First-principles data

r2SCAN+rVV10 run on trigonal NbMoN₂ in #164, -1% (0001) biaxial strain finished: density of states within about 0.2 eV of the Fermi level = 0.383 states/eV per atom, mean Fermi velocity = 6.189 10⁵ m/s